r2SCAN+rVV10 on r2SCAN geometries run on rearranged form of amorphous SiO2 with F, one impact of a neutral 5 eV Cl atom, incident along the normal, aimed at a point 0.1 Å from the highest Si atom, on a line that passes 0.89 Å from F 0.8 Å above the top and 0.10 Å from Si 0.4 Å below the top, slab at 0 K, at the moment of the greatest force on the projectile (remark: not checked against measurements; one trajectory, not a mean; a learned potential made the glass) finished: potential energy (relative to the slab at rest and the projectile far away) = 1.54 eV
HISS run on H interstitial near the Si(110) interface with SiO2, 3.4 Å into the Si from interface 2, bonded to 2 Si at charge +1, bonded to 1 Si at charge -1, Fermi level at the VBM of Si, against H2 molecules (remark: one site in one model; its depth differs with its charge; not checked against measurements) finished: formation energy (charge +1) = 0.48 eV, formation energy (charge -1) = 2.82 eV
transition-state theory on rev-vdW-DF2//r2SCAN+rVV10 run on amorphous Si3N4 with 4.3 NH2 and 4.3 NH per 100 Å² of surface, reaction [C5H7O2]* + Mo(MeCp)(CO)2(NO) → [C5H7O2]Mo(MeCp)(CO)(NO)* + CO (Mo(MeCp)(CO)2(NO) = dicarbonyl(methylcyclopentadienyl)(nitrosyl)molybdenum) at a full inhibitor layer of acetylacetone (enol) (bound by Hacac + NH2* → C5H7O2* + NH3; 3.4 per nm²), less one molecule per cell,, 1.16 nm² slab cell, gas phase at 10 Pa (remark: not checked against measurements; an unconfirmed saddle; its edge-sharing tetrahedra may be unusually reactive; one patch of a glass that a learned potential made; the slab has a lower form; with estimated vibrations) finished: log10 of the net rate per site in s⁻¹, ignoring competing reactions (150 °C) = -12.8, log10 of the net rate per site in s⁻¹, ignoring competing reactions (250 °C) = -10.6, log10 of the net rate per site in s⁻¹, ignoring competing reactions (350 °C) = -9.0
ωB97M-V/SMD//B3LYP-D4 run on the aqueous cleavage of the Si-N bond of SiH-NH at a corner of the cage Si4(NH)6, whose other corners bear H (a cluster model of silicon nitride) by acid hydrolysis with H3O⁺, 3 further explicit waters, etchant at 1 mol/L, associative path (remark: this method missed its lab check) finished: electronic energy of the reactant complex relative to the separated reactants = -73.9 kJ/mol, electronic energy of the first intermediate relative to the separated reactants (adduct) = -91.0 kJ/mol, electronic energy of the second transition state relative to the separated reactants (Si-N breaks and H transfer) = -86.5 kJ/mol, electronic energy of the product complex relative to the separated reactants = -184.5 kJ/mol
LAK + Landauer transport run on the Σ11 (77-1)/(-5-57)[1-10] asymmetric tilt grain boundary in fcc Cu (remark: the same calculation in r2SCAN missed its lab check; a lower structure may exist; may depend on the cell's size) finished: specific resistance = 0.192 fΩ m², mean electron reflection probability (incident from the (77-1) grain) = 19.9 %, mean electron reflection probability (incident from the (-5-57) grain) = 16.1 %, Landauer conductance per area = 0.9358 ×10¹⁵ S/m²
PBEsol run on GaN (wurtzite), Mg content 12.5% and Ti content 12.5% of cation sites, zero external stress, random alloy modelled by one Ga36Mg6Ti6N48 SQS (remark: not checked against measurements) finished: longitudinal sound speed along c at open circuit = 7.51 km/s
HSE06 + Boltzmann transport with a constant mean free path run on orthorhombic Nb1 Rh1 in Pmma, orthorhombic, r²SCAN geometry, b < c < a setting (remark: the same calculation in r2SCAN missed its lab check) finished: ordinary weak-field Hall coefficient at 295 K (negative if electron-like) (field along a) = 0.067 ×10⁻¹⁰ m³/C, ordinary weak-field Hall coefficient at 295 K (negative if electron-like) (field along b) = 2.24 ×10⁻¹⁰ m³/C, ordinary weak-field Hall coefficient at 295 K (negative if electron-like) (field along c) = 1.32 ×10⁻¹⁰ m³/C, ordinary weak-field Hall coefficient at 295 K (negative if electron-like) (averaged over directions) = 1.21 ×10⁻¹⁰ m³/C
RPBE//rev-vdW-DF2 run on adsorbate layer of N(CH3)2 on Al3Ta(110) with Al termination, slab area 1.4 × 10⁻¹⁴ cm² per cell (remark: not checked against measurements; a forced packing, past saturation) finished: mean formation energy per adsorbate (6.5 per nm², against CH4(g), NH3(g) and H2(g)) = 3.10 eV
r2SCAN+rVV10 run on Ru(0001) (clean surface), reaction [C2H4S2]H* + Ru(EtCp)2 → [C2H4S2]Ru(EtCp)* + EtCpH (Ru(EtCp)2 = bis(ethylcyclopentadienyl)ruthenium) at a full inhibitor layer of 1,2-ethanedithiol (bound by ethanedithiol → C2H5S2* + ½ H2; 3.2 per nm²), 1.57 nm² of surface per supercell finished: Bader charge of the reacting S atom at the transition state = -0.20 e, Bader charge of the reacting H atom at the transition state = 0.17 e, Bader charge of the reacting Ru atom at the transition state = 0.67 e, Bader charge of the reacting C atom at the transition state = -0.13 e
r2SCAN run on crystalline silicon (Fd-3m) doped to 1.5×10²¹ cm⁻³ with substitutional nitrogen (3.12 atomic percent), ordered array of charge-neutral dopants, undoped r2SCAN cell parameters, dopant point group 3m (remark: not checked against measurements; another form is close in energy, and other methods may prefer it) finished: calculated change in the band gap from the dopants' lattice strain alone = -0.048 eV
HSE06 on r2SCAN geometries run on InGaZnO4 (amorphous, quench rate = 3 K/ps), Zn atom (bonded to 5 O; 3.09 Å from the defect) at interstitial H (charge -1; as a hydroxyl; nearest metals Ga at 2.6 Å, Ga at 2.6 Å, Zn at 3.1 Å, Zn at 3.1 Å and Zn at 3.2 Å) (remark: such values missed their lab check; a learned potential made the glass; metals trap two of the electrons, and in HSE06 such forms are almost never as stable as charge +1; includes a lasting rearrangement of the glass) finished: quadrupole coupling C_Q of ⁶⁷Zn = 28.5 MHz
PBEsol run on R3c LiNbO3 with a 180° domain wall on (10-10), X-wall, c-plane equibiaxial strain of +1% (remark: not checked against measurements) finished: wall energy = 157.6 mJ/m², barrier for the whole wall to move one step = 16.4 mJ/m², change in polarization across the wall = 156.5 μC/cm²
transition-state theory on optB88-vdW//r2SCAN+rVV10 run on amorphous HfO2 with 6.7 OH per nm², (cyclopentadienyl)tris(dimethylamido)hafnium adsorbed on a full inhibitor layer of methanethiol (bound by MeSH + OH* → CH3S* + H2O; 3.3 per nm²), 1.19 nm² cell (remark: not checked against measurements; one patch of a glass that a learned potential made; with estimated vibrations) finished: Arrhenius activation energy of molecular desorption (250 °C) = 1.15 eV, log10 of the rate constant of molecular desorption in s⁻¹ (150 °C) = 5.4, log10 of the rate constant of molecular desorption in s⁻¹ (250 °C) = 8.1, log10 of the rate constant of molecular desorption in s⁻¹ (350 °C) = 9.8
HSE06 run on silicon-I, carbon-hydrogen pair (C_{i}–H_{i}), most stable configuration of each charge state finished: change in formation energy at a hydrostatic volume change of -1.5% (charge +1, Fermi level at the valence band top) = 101 meV, change in formation energy at a hydrostatic volume change of +1.5% (charge +1, Fermi level at the valence band top) = -98 meV, change in formation energy at -2% biaxial strain in the (001) plane in the most favourable orientation (charge +1, Fermi level at the valence band top) = -56 meV, change in formation energy at +2% biaxial strain in the (001) plane in the most favourable orientation (charge +1, Fermi level at the valence band top) = -160 meV, change in formation energy at -1% strain under uniaxial stress along [110] in the most favourable orientation (charge +1, Fermi level at the valence band top) = -12 meV, change in formation energy at +1% strain under uniaxial stress along [110] in the most favourable orientation (charge +1, Fermi level at the valence band top) = -49 meV
r2SCAN on HSE06 geometries run on 4H-silicon carbide, arsenic-oxygen pair (AsSi–OC), 4H polytype, charge +2, spin 1/2, on the hexagonal site of C and the quasi-cubic site of Si, about Cs symmetry, nucleus: C with 3 Si at 1.89 to 1.91 Å and 1 As at 1.90 Å, 1.9 Å from the atom with the most spin, mean of 2 alike (remark: in a test radical the isotropic part was over 25% off the all-electron value) finished: isotropic ¹³C hyperfine coupling a = 16.1 MHz, axial ¹³C hyperfine coupling b (A∥ = a + 2b) = 8.34 MHz
r2SCAN+rVV10 run on free-standing β-Ga2O3 (001) slab (C2/m phase) with 6 cation layers, clean surfaces, biaxial strain ε = +2%, indices of the 12.2 × 3.0 × 5.8 Å bulk cell (remark: not checked against measurements) finished: spacing between cation layers 1 and 2 (counted from the surface, mean of both faces) = 3.035 Å, spacing between cation layers 2 and 3 (counted from the surface, mean of both faces) = 2.917 Å, spacing between cation layers 3 and 4 (counted from the surface, mean of both faces) = 2.654 Å
r2SCAN+rVV10 on rescaled rev-vdW-DF2 geometries run on P in place of one Si atom 5.1 Å below the Si/Ti-terminated Ti5Si3(0001) surface (remark: the same calculation in rev-vdW-DF2 missed its lab check on pure metals; the slab may have a lower magnetic state) finished: substitution energy (P taken from gaseous PH3 minus 3/2 H2, Si returned to solid Si) = -1.23 eV
B3LYP-D4/C-PCM run on Zr–O bond cleavage in Zr(OH)2F-OZr(OH)3 (a cluster model of ZrO2) by HF2⁻ in aqueous solution, with 3 extra explicit water molecules and 1 M etchant, route where the new group first attaches to the metal (remark: this method missed its lab check; the metal has fewer neighbors than in many solids, so may react far more easily than its film; the metal may hold too few waters; ωB97M-V's barriers on metals are below measured ones; forms with a further bridge, which can be much lower, were left out) finished: Gibbs energy rise at 25 °C (between the two points that set ωB97M-V's barrier) = 58.2 kJ/mol
HSE06 run on In3AlAs4 in P-43m, interstitial C, an ordered alloy, with the pure elements as reservoirs (remark: a lower state may be missing; not checked against measurements) finished: formation energy with Fermi level in mid gap = 4.56 eV, most stable charge with Fermi level in mid gap = 1 e, formation energy with Fermi level at valence band top (charge +2) = 3.94 eV, formation energy with Fermi level at valence band top (charge +1) = 4.04 eV, formation energy with Fermi level at valence band top (charge 0) = 4.82 eV
scalar-relativistic CCSD(T) run on pair of neutral Si and Kr atoms in vacuum, zero of energy at infinitely separated atoms, lowest electronic state obtained (remark: not checked against measurements) finished: interaction energy (0.5 Å apart) = 1050.8 eV, interaction energy (0.6 Å apart) = 594.8 eV, interaction energy (0.7 Å apart) = 355.3 eV, interaction energy (0.8 Å apart) = 228.5 eV, interaction energy (0.9 Å apart) = 154.6 eV, interaction energy (1 Å apart) = 107.3 eV
PBEsol run on Ca-doped polar orthorhombic Hf0.5Zr0.5O2 (Pca2₁) with Ca on 3.12% of cation sites and charge-compensating vacancies on 1.56% of O sites, ε = -2% (biaxial), (001) film, Zr16Hf15CaO63 SQS supercell, uniform P reversal, spacer and polar layers trading places (remark: the same calculation in r2SCAN+rVV10 missed its lab check; real films switch at far lower fields) finished: intrinsic coercive field from the path's steepest slope (forward) = 10.3 MV/cm, intrinsic coercive field from the path's steepest slope (backward) = 9.6 MV/cm
HSE06 on r2SCAN geometries run on amorphous In-Ga-Zn-O (In:Ga:Zn = 1:3:6), O atom (bonded to 1 Ga and 2 Zn; 2.66 Å from the defect) at interstitial H (charge -1; as a hydroxyl; nearest metals Zn at 2.4 Å, Zn at 2.5 Å, Ga at 2.8 Å, Ga at 2.9 Å and Zn at 2.9 Å) (remark: such values missed their lab check; a learned potential made the glass; it may ionize in a larger cell; metals trap two of the electrons, and in HSE06 such forms are almost never as stable as charge +1) finished: quadrupole coupling C_Q of ¹⁷O = 4.96 MHz
DD-RSH-CAM run on hexagonal gallium nitride, gallium-site platinum (PtGa) finished: zero phonon line (electron capture at charge +1) = 2.46 eV, relaxation energy (electron capture at charge +1) = 0.59 eV, mean phonon energy (electron capture at charge +1) = 76 meV, lower bound on the Huang Rhys factor (electron capture at charge +1) = 7.7, classical barrier to nonradiative capture (electron capture at charge +1) = 1.50 eV, emission peak if radiative (electron capture at charge +1) = 1.87 eV
r2SCAN run on indium gallium oxide (amorphous, 1 In per 1 Ga), O atom (bonded to 1 In and 2 Ga; 2.76 Å from the defect) at interstitial H (charge +1; as a hydroxyl; nearest metals Ga at 2.4 Å, In at 2.6 Å, In at 2.6 Å, In at 2.9 Å and In at 3.2 Å) (remark: such values missed their lab check; a learned potential made the glass) finished: quadrupole coupling C_Q of ¹⁷O = 5.48 MHz, field-gradient asymmetry η = 0.62
PBE0-D3(BJ)/SMD//B3LYP-D4 run on Ti–N bond scission by H2SO4(aq) in the Ti(OH)3-NHTi(OH)3 cluster model of an oxidized Ti nitride surface, 1 M pre-complexed etchant, +3 explicit H2O, new metal-ligand bond forms first (remark: this method missed its lab check; no saddle was found, so a constrained structure stands in for it; includes the metal's uptake of water; the metal may hold too few waters; forms with a further bridge, which can be much lower, were left out) finished: Gibbs energy of the third transition state relative to the separated reactants (Ti-N breaks, 25 °C) = -47.9 kJ/mol
PBE0-D3(BJ)//ωB97X-D3(BJ) run on gaseous Mo(NMe2)2, name: bis(dimethylamido)molybdenum finished: electronic energy of the triplet relative to the quintet = 0.61 eV
scalar-relativistic ωB97M-V run on pair of neutral Ar and Hf atoms in vacuum, b = 0 trajectory on the lowest electronic state found, as a function of relative translational energy (remark: not checked against measurements) finished: distance of closest approach (at 300 eV) = 0.831 Å, distance of closest approach (at 1000 eV) = 0.592 Å, distance of closest approach (at 3000 eV) = 0.4206 Å
r2SCAN+rVV10 run on AlMe2Cl adsorbed on bare rutile GeO2(110), coverage 0.93 per nm², reacted: split into AlCH3Cl (on O) and CH3 (on Ge), 1 Al-C bond opened (remark: not checked against measurements; depends on the slab's thickness; counts from the monomer, though the vapour can be largely dimers; other products may be lower) finished: reactive adsorption energy from the gas (negative if exothermic) = -3.75 eV
PBEsol ΔSCF on r2SCAN+rVV10 geometries run on O(2×1)/Mo(110) with threefold-hollow adsorption at θ_O = 0.5, N atom (in H3N2; bonded to H and N, and to 2 Mo of the surface) of the adsorbed product of the step N2H4 → NHNH2* + H* (N2H4 dissociates at a bond to H), adsorbed at an areal density of 0.89/nm² (remark: not checked against measurements; the product may have lower forms) finished: core-level N 1s binding-energy shift (relative to N bonded to 2 H and N in gaseous N2H4, after adding the adsorbate-free surface's work function) = -1.46 eV
r2SCAN+rVV10 run on hydrogenated a-SiCN containing 39 atom % H (Si36N22C28H54 supercell), one triplet O2 molecule, at the bottleneck of one simulation cell, centered 1.9 Å from the nearest atom of the unperturbed glass, shortest guest–host contact O···H 2.30 Å (remark: not checked against measurements; the glass is a bond-switching model; the search can miss sites where the gas takes an electron or reacts) finished: barrier to permeation (highest point of the easiest path through the glass, relative to the free gas) = 0.02 eV, barrier to diffusion (highest point of the easiest path through the glass, relative to the lowest site) = 0.27 eV, zero-point correction to the barrier to permeation = 0.03 eV
scalar-relativistic Hartree-Fock run on an isolated pair of neutral K and Ge atoms, lowest electronic state found, classical scattering by the repulsive part of the potential, by centre-of-mass energy (remark: not checked against measurements) finished: momentum-transfer cross section (at 100 eV) = 3.92 Å², momentum-transfer cross section (at 300 eV) = 2.21 Å², momentum-transfer cross section (at 1000 eV) = 1.08 Å², momentum-transfer cross section (at 3000 eV) = 0.531 Å²
LDA run on wurtzite GaN with Mg on 4.17% of the cation sites and Sn on 4.17% of the cation sites, stress-free, one quasi-random Ga44Mg2Sn2N48 cell (remark: not checked against measurements) finished: longitudinal sound speed along c at open circuit = 7.98 km/s